Calculated properties

1. beta-Si3N4 (0001) surface bearing 6.0 NH2 and 6.0 NH per nm², etch step (*N)SiF3 + HF(g) + NH3(g) → *NH + NH3(g) + SiF4(g) (HF breaking the last Si-N back bond, with NH3 as the proton's relay; once the site has reacted with 2 HF; the site also has a dative bond), 1.50 nm² surface cell: r2SCAN+rVV10 (remark: the reference surface relaxed to a lower form) new nitrogen–hydrogen bond length in the product 1.01 Å